r²SCAN+U+rVV10 run on monoclinic Br6 Rb1 Ti1 V1 in #15 finished: electron mass in a direction 3° away from the perpendicular to the b–c plane = 8.6 m0